Calculated properties

Calculations on an O atom (bonded to 3 In at 2.06 to 2.20 Å) in amorphous InGaZnO4 with a low mass density of 5.53 g cm⁻³ (no defects, quench #1) with HSE06 on r²SCAN geometries (remark: such values missed their lab check; a learned potential made the glass) yield a quadrupole coupling C_Q of ¹⁷O of -3.57 MHz.